| crystal | space group | system | functional | result |
|---|---|---|---|---|
| Zn2SSe | P-4m2 | -0.8% (001) biaxial strain | SevenNet-0+D3(BJ) (machine-learned potential) | energy relative to the unstrained cell 0.579 meV/atom; mean in-plane stress, positive in tension -0.554 GPa |
| HfSSe | P3m1 | uniaxial strain ∥ [0001]: -4.5%, transverse dimensions constant | PBE+D3(BJ) | energy relative to the unstrained cell 8.649 meV/atom; uniaxial stress, positive in tension -2.906 GPa |
| Sc3Y2Al3N8 | Cm | -1.6% (010) biaxial strain | PET-OMat-S+D3(BJ) (machine-learned potential) | energy relative to the unstrained cell 6.292 meV/atom; mean in-plane stress, positive in tension -5.917 GPa |
| InGaPAs | P3m1 | under +5.4% shear between [1-100] and [11-20] | DFT (LDA) | energy relative to the unstrained cell 7.530 meV/atom; shear stress 1.928 GPa |
| Pb2HfTiO6 | P4mm | +0.75% (100) biaxial strain | MACE-MPA-0 (machine-learned potential) | energy relative to the unstrained cell 0.965 meV/atom; mean in-plane stress, positive in tension 1.455 GPa |
| Li2MnF6 | P42/mnm | -2.4% biaxial strain parallel to (001), zero out-of-plane strain | MACE-MPA-0 (machine-learned potential) | energy relative to the unstrained cell 4.904 meV/atom; mean in-plane stress, positive in tension -3.278 GPa |
| In2GaAlN4 | I-4 | +3% (001) biaxial strain | GFN1-xTB (tight binding) | energy relative to the unstrained cell 9.118 meV/atom; mean in-plane stress, positive in tension 3.320 GPa |
| YSc2GaN4 | I4/mmm | -3% biaxial strain parallel to (100), zero out-of-plane strain | DFT-PBEsol | energy relative to the unstrained cell 37.29 meV/atom; mean in-plane stress, positive in tension -18.20 GPa |